First-principles data

## Zr5Zn4Ga (space group P4/mmm), (110) surface, 8.7 Å film
DFT (PBEsol) results
density of states within about 0.2 eV of the Fermi level: 0.926 states/eV per atom

## MgTl2SiTe3Se (space group Cm, monoclinic)
HSEsol results
computed band gap: 1.06 eV